DFT results

Q: What does DFT-HSE06 give for a neutral vacancy on the Ni sublattice (V(Ni)) in SnGaNi [F-43m, #216] (24-atom cell, from the pure elements) (remark: doubtful: it includes the strain energy of another functional's geometry)?
A: The defect formation enthalpy ΔHf is 1.3 eV.

Q: What does HSE06+D3(BJ) give for a neutral vacancy on the Se sublattice (V(Se)) (site 3 of 5) in Pt4HfSe10 [P-3m1, #164] (45-atom cell, from the pure elements) (remark: doubtful: it includes the strain energy of another functional's geometry)?
A: The defect formation enthalpy ΔHf is 2.5 eV.

Task: estimate the DFT-r2SCAN result for a neutral Cu interstitial defect (Cu(i)) in Zn3Cd4S5Te2 [R3m, #160] (42-atom cell, from the pure elements).
Answer: defect formation enthalpy ΔHf 1.9 eV

Q: What does DFT-HSE06 give for a neutral Pt-on-La antisite (next to 1 La, 12 Pt and 3 Zn) in La3Pt8Zn [Cm] (36-atom cell, from the pure elements) (remark: doubtful: it includes the strain energy of another functional's geometry)?
A: The defect formation enthalpy ΔHf is 2.9 eV.